DFT results

With DFT-PBEsol, we obtain for Ag substituting for Au in purple plague (AuAl2) (Fm-3m) (1 in 8) a substitution energy of 1.3 eV.
With DFT-HSE06, we obtain for AlGa2B2As5 (Cm, monoclinic) a lattice constant a of 19.76 Å, a lattice constant b of 3.731 Å, a lattice constant c of 5.297 Å, a density of 4.965 g/cm³, a mean distance to the nearest neighbour of 2.215 Å and a β of the conventional cell of 105.5 °.
With r2SCAN+D3(BJ), we obtain for a 2D sheet of MoWSSe3 (P2/m, monoclinic) (1-layer) (remark: doubtful) an electron affinity of 3.8 eV.
Calculations on a Ta(Zr) center (13-fold site) in Bi2RuZr6 (P31m, trigonal) (1 out of 18) with DFT (LDA) yield a density of states within about 0.4 eV of the Fermi level of 0.921 states/eV per atom.
With DFT-PBEsol, we obtain for S substituting for Cl (4-fold site) in KCdCl3 (Imma) (1 in 18) a substitution energy of 2.8 eV.
Calculations on Ga8BiTa15C8 (P3m1, trigonal) with DFT-PBEsol yield a lattice constant a of 6.234 Å and a lattice constant c of 13.68 Å.
Calculations on a H(i)^× center in anti-rutile Ti2N (periodic cell with 24 atoms) with DFT-PBEsol yield a density of states within about 0.4 eV of the Fermi level of 0.472 states/eV per atom.
Calculations on the NaCl-type NaH(001) surface (film 14.3 angstroms in thickness) with DFT-PBEsol yield a surface energy of 0.2 J/m².
With DFT-PBEsol, we obtain for Sn substituting for Ge in CaPtGe (P31m) (1 in 9) a substitution energy of -0.1 eV.
With HSE12s, we obtain for HgNa3F6 (R3, rhombohedral) (remark: doubtful: the average over energy may be far from the value at the Fermi level itself, and can even change the other way) a density of states within about 0.4 eV of the Fermi level of 0.544 states/eV per atom.
With r2SCAN+SOC, we obtain for a Hf(Sn) center in SnCu3 (P63/mmc, hexagonal) (1 out of 6) a density of states within about 0.4 eV of the Fermi level of 0.296 states/eV per atom.
Calculations on an Au(Ni) center in Ni4Nb5P4 (P-1, triclinic) (1 out of 8) with SCAN+rVV10 (remark: doubtful: it includes the strain energy of another functional's geometry) yield a substitution energy of 1.8 eV.